Simulation summary

transition state for the gas-phase silylation reaction PtCl2(CO)2 + SiH2Cl2 → Pt(SiHCl2)Cl(CO)2 + HCl, 2-step reaction in the singlet state, step 1 / ωB97X-D3(BJ) / separation of the hydrogen and chlorine atoms between which the reaction forms a bond 2.81 Å / MBO of the H–Cl bond that forms in the reaction 0.00
pre-reaction complex of the gas-phase protolysis NbCl5 + CH3OH → Nb(CH3O)Cl4 + HCl, spin singlet / ωB97X-D3(BJ) / separation of the hydrogen and chlorine atoms between which the reaction forms a bond 2.49 Å / MBO of the H–Cl bond that forms in the reaction 0.02
gas-phase transition structure for the formation of SiCl2(CH2CH2CH3)(OSiF(OSiH3)2) and HCl from SiCl3(CH2CH2CH3) and SiF(OH)(OSiH3)2, singlet path; second reactant: a molecular model of a silanol beside a fluoride; surface modeled: silica / ωB97X-D3(BJ) / length of the developing hydrogen–chlorine bond 1.73 Å / Mayer bond order (MBO) of the H–Cl bond being formed 0.36
intermediate complex in the gas-phase conversion of RhCl(PF3)2 and SiH2Cl2 into Rh(SiHCl2)(PF3)2 and HCl, singlet, containing the reactant's Rh–Cl bond and the product's Rh–Si bond but no other reacting bond / ωB97X-D3(BJ) / separation of the hydrogen and chlorine atoms between which the reaction forms a bond 3.83 Å / MBO of the H–Cl bond that forms in the reaction 0.04
pre-reaction complex of the gas-phase protolysis SiHCl3 + (CH3)2NNH2 → SiHCl2NHN(CH3)2 + HCl, spin singlet / ωB97X-D3(BJ) / separation of the hydrogen and chlorine atoms between which the reaction forms a bond 2.51 Å / MBO of the H–Cl bond that forms in the reaction 0.04
reactant complex of the gas-phase protolysis CuCl + CH3CH(CH3)OH → Cu(CH3CH(CH3)O) + HCl, spin singlet / ωB97X-D3(BJ) / separation of the hydrogen and chlorine atoms between which the reaction forms a bond 4.52 Å / MBO of the H–Cl bond that forms in the reaction 0.00
RhCl(CO)2·HN(CH3)2 adduct preceding gas-phase protolysis to Rh(N(CH3)2)(CO)2 and HCl, spin singlet / ωB97X-D3(BJ) / separation of the hydrogen and chlorine atoms between which the reaction forms a bond 2.39 Å / MBO of the H–Cl bond that forms in the reaction 0.07
activated complex in the gas-phase protolytic reaction MoCl5 + CH3CH(CH3)OH → Mo(CH3CH(CH3)O)Cl4 + HCl, doublet reaction channel / ωB97X-D3(BJ) / length of the developing hydrogen–chlorine bond 1.46 Å / Mayer bond order (MBO) of the H–Cl bond being formed 0.62
transition state for the gas-phase protolysis reaction MoCl4 + HCOOH → Mo(HCOO)Cl3 + HCl, on the S = 1 surface / ωB97X-D3(BJ) / length of the developing hydrogen–chlorine bond 1.29 Å / Mayer bond order (MBO) of the H–Cl bond being formed 0.92
CuCl···SiH2Cl2 precursor complex on the gas-phase silylation pathway to Cu(SiHCl2) + HCl, spin singlet / ωB97X-D3(BJ) / separation of the hydrogen and chlorine atoms between which the reaction forms a bond 4.04 Å / MBO of the H–Cl bond that forms in the reaction 0.00
the gas-phase reaction HCl + cyclo[OSiH2OSiH2] → HOSiH2OSiH2Cl, second reactant: a molecular model of a siloxane ring of two Si; surface modeled: silica / ωB97X-D3(BJ) / H···Cl distance for the cleaved bond in the product 2.95 Å / residual H···Cl Mayer bond order in the product after cleavage of that bond 0.00 / distance between the newly bonded H and O atoms in the product 0.96 Å / MBO(H–O) for the new bond in the product 0.93 / distance between the newly bonded Si and Cl atoms in the product 2.07 Å / MBO(Si–Cl) for the new bond in the product 1.09
activated complex in the gas-phase conversion of MoCl5 and Si(NH2)4 into Mo(NHSi(NH2)3)Cl4 and HCl, doublet path; second reactant: a molecular model of an amino group; surface modeled: silicon nitride / ωB97X-V (remark: another of the model's groups binds in the highest saddle, which may lie too low) / length of the developing hydrogen–chlorine bond 1.76 Å / Mayer bond order (MBO) of the H–Cl bond being formed 0.41